DFT results

crystal, symmetry, case, theory, remark, result
TiCo2As2, "P-3m1, trigonal", -, BEEF-vdW, -, calculated Eg 0.0 eV
Cd2Mn3O8 (110) surface, "C2/m, monoclinic", 10.0 Å film, r2SCAN meta-GGA, not the ground state, maximum site-projected spin moment 2.677 Bohr magnetons